First-principles data

Within r2SCAN+rVV10 with HSE06 band edges, monoclinic MgWO4 (11-1) deposited on monoclinic InTaO4 (11-1) is found to have a VBM of MgWO4 relative to InTaO4 of -0.28 eV and a CBM of MgWO4 relative to InTaO4 of -0.82 eV.

Within r2SCAN+rVV10, Pn-3m SiC2N4(100) on Pa-3 RuTe2(100) is found to have a work per unit area to separate the interface into two free surfaces of 1.01 J m⁻², a shortest interfacial contact distance of 1.97 angstrom and an interface dipole Δ of 2.51 eV.

Within HSE06 + SOC, the InAlN (18.75% In)/In0.0625Al0.125Ga0.8125N interface grown on GaN(0001) is found to have a CBM of In0.0625Al0.125Ga0.8125N relative to In0.1875Al0.8125N of -0.349 eV, a theoretical band gap of In0.1875Al0.8125N of 3.668 eV and a theoretical band gap of In0.0625Al0.125Ga0.8125N of 3.163 eV.

Within r2SCAN+rVV10 with HSE06 band edges, Ir (001)/diamond-type C (111) is found to have an n-type Schottky barrier height of 4.03 eV.

Within DFT-HSE06, La in place of Ni at the interface of NiSi2(001) on Si(001) (1.69×10¹⁴ per cm²) (remark: another sort of site lies lower; a lone dopant may differ; an idealized interface; the same calculation in r2SCAN failed its lab check) is found to have a relative energy of the interface interstitial (main interface site as zero) of -0.80 eV, an energy difference between the Ni-substitutional interface site and the main interface site (former minus latter) of 0.00 eV and a site energy when replacing nickel in the interior of NiSi2, with the main interface site taken as zero of 3.38 eV.

hexagonal LaCu2 (0001) deposited on trigonal Ge2Sb2Te5 (0001) was studied in r2SCAN+rVV10, where its shortest interfacial contact distance equals 3.31 angstrom and its interface dipole Δ equals -1.34 eV.

tetragonal YB4 (100) deposited on orthorhombic HfGeTe4 (010) was studied in r2SCAN+rVV10 (remark: this method failed a lab check: work of separation), where its work per unit area to separate the interface into two free surfaces equals 1.18 J m⁻².

HfTa in contact with a-SiO2 was studied in DFT-r2SCAN (remark: a learned potential made the glass), where its gate electrode EWF equals 3.798 eV, its work function of the metal surface exposed by separating the interface equals 3.409 eV and its rigid work of separation equals 3.145 J m⁻².

Within r2SCAN+rVV10, Fm-3m CaF2(111) on P4/mmm TiAl(001) (remark: an idealized interface; this method failed its lab check) is found to have an ion-clamped inverse interfacial capacitance Ci⁻¹ of -1.5 m²/F and an EOT adder in the frozen-ion approximation of -0.5 angstrom.

Within r2SCAN+rVV10 with HSE06 band edges, R-3c Al2O3(01-12) on R-3m MgCN2(01-12) is found to have a VBM of Al2O3 relative to MgCN2 of -1.09 eV and a CBM of Al2O3 relative to MgCN2 of 2.08 eV.

Within r2SCAN with HSE06 band edges, VRh on AlGaN2(10-10) (remark: this method failed its lab check) is found to have an n-type Schottky barrier height of 1.76 eV and a p-type Schottky barrier height of 2.42 eV.

Within r2SCAN+rVV10, tetragonal Ba2SnO4 (001) deposited on cubic KMgF3 (100) is found to have a work per unit area to separate the interface into two free surfaces of 1.90 J m⁻², a shortest interfacial contact distance of 2.02 angstrom and an interface dipole Δ of -1.25 eV.

the NbN (100)–ML InSe interface was studied in r2SCAN+rVV10 with HSE06 band edges (remark: the sheet didn't stay whole; this method failed a lab check: a barrier's change between two contacts, against spectra), where its n-type Schottky barrier height equals 0.358 eV and its p-type Schottky barrier height equals 2.054 eV.

Im-3m Cr(110) on P63/mmc WSe2(0001) was studied in r2SCAN+rVV10 (remark: this method failed a lab check: work of separation), where its work per unit area to separate the interface into two free surfaces equals 1.23 J m⁻².

Within r2SCAN+rVV10 with HSE06 band edges, orthorhombic Sr3GeO (100) deposited on cubic ZnTe (110) is found to have a VBM of Sr3GeO relative to ZnTe of 1.08 eV and a CBM of Sr3GeO relative to ZnTe of -0.30 eV.

Within r2SCAN+rVV10 with HSE06 band edges, Cu (111)/CaSnO3 (001) is found to have an n-type Schottky barrier height of 0.94 eV.